Computed values

* low-density amorphous InGaZnO₄ (4.75 g/cm³), Ga atom (bonded to 4 O at 1.82 to 1.88 Å), quenched structure 1, no defects: HSE06 on r2SCAN geometries (remark: such values missed their lab check; a learned potential made the glass) quadrupole coupling C_Q of ⁷¹Ga -13.9 MHz